r2SCAN run on LiAl3Ti2O9 (space group P3) finished: ΔEf = -3.20 eV/atom
r2SCAN run on Ba2ZnMoO6 (space group Fm-3m) finished: total magnetic moment per atom = 0.00 Bohr magnetons per atom
PBE run on LiMgHf2Al2 (space group P-4m2), (111) surface finished: surface energy γ = 1.10 J m-2
r2SCAN run on GdK5O4 (space group Pmmn, no. 59), interstitial O (O_i) finished: binding energy of an extra oxygen atom to the host lattice = 0.62 eV, change in cell volume induced by one extra oxygen atom = 5.2 Å3, total magnetic moment of the cell with one extra O atom relative to the pristine cell = 0.00 Bohr magnetons
r2SCAN run on Co4W2Rb3As6 (space group I4/mmm, no. 139), spin-restricted finished: density ρ = 6.82 g/cm^3, cohesive energy of the solid = 3.94 eV/atom, N(EF) = 0.25 per eV per atom
r2SCAN run on TiZrCa2O6 (space group R3, no. 146) finished: density ρ = 4.26 g/cm^3, cohesive energy of the solid = 6.65 eV/atom
HSE06 run on BeGeCl4 (space group P21/m, no. 11) finished: computed energy gap = 4.19 eV
vdW-DF-cx run on BaGeCl4 (space group C2/c, no. 15) finished: total magnetic moment per atom = 0.00 Bohr magnetons per atom